DFT results

Task: estimate the HSE06 result for interstitial nickel in monoclinic hafnium dioxide (P21/c) (charge +3, spin 1/2, about C1 symmetry, nucleus: O with 1 Ni at 1.83 Å and 3 Hf at 2.18 to 2.28 Å, 1.83 Å from the atom with the most spin).
Answer: ¹⁷O A_iso -4.61 MHz, ¹⁷O axial hyperfine parameter b with A∥ = a + 2b 3.76 MHz, electric quadrupole interaction constant eQV_zz/h of O-17 -6.33 MHz, EFG asymmetry parameter η 0.55, Voronoi atomic spin population ρ -0.026 electrons and atomic p spin population ρp (PAW sphere) -0.024 electrons

Task: estimate the PBEsol on HSE06 geometries result for the fluorine–fluorine complex (F_O–F_O) in α-quartz silicon dioxide (charge -1, spin 1/2, about C1 symmetry, nucleus: O with 2 Si at 1.58 to 1.70 Å, 1.7 Å from the atom with the most spin) (remark: this charge is never the stable one).
Answer: ¹⁷O A_iso -93.9 MHz, ¹⁷O axial hyperfine parameter b with A∥ = a + 2b -6.38 MHz, electric quadrupole interaction constant eQV_zz/h of O-17 -5.08 MHz and Voronoi atomic spin population ρ 0.059 electrons

Q: What does DD-PBE0 on HSE06 geometries give for the carbon–oxygen complex (C_Al–O_i) in alpha-aluminium oxide (R-3c) (charge 0, spin 1/2, about C1 symmetry, nucleus: O with 3 Al at 1.82 to 1.88 Å and 1 O at 1.84 Å, with the most spin) (remark: this charge is never the stable one)?
A: The ¹⁷O A_iso is -111 MHz, the ¹⁷O axial hyperfine parameter b with A∥ = a + 2b is -106 MHz, the electric quadrupole interaction constant eQV_zz/h of O-17 is -8.41 MHz and the Voronoi atomic spin population ρ is 0.614 electrons.